Calculated properties

| formula | space group | method | result | observed |
|---|---|---|---|---|
| 3R-CaSi2 | R-3m | r2SCAN | ρ_calc 2.38 g/cm³; energy relative to competing phases -15 meV atom⁻¹; cohesive energy 4.24 eV atom⁻¹; D(EF) 0.22 per eV per atom | CaSi2 (C12, R-3m): density 2.5 g/cm³ |
| Be2H6Mg | I4/mcm | r2SCAN | calculated direct gap Eg^dir 3.54 eV | - |
| CrMg2MnO6 | P1 | r2SCAN+U | calculated energy band gap 0.9 eV | - |
| BaBiCl6K | Pc | r2SCAN+rVV10 | magnetic moment per atom 0.0 Bohr magnetons per atom | - |